With RPBE//rev-vdW-DF2, we obtain for CH₃CH₂I* → CH₂CH₂I* + H* on Ru(0001) precovered with 5.9 Cl/nm² (1.02 nm² cell) (remark: the barrier may be too high, as the path starts above the reactants' lowest state; the clean surface's value is doubtful) an energy of the transition state less that on the clean surface, both relative to the gas of 1.81 eV.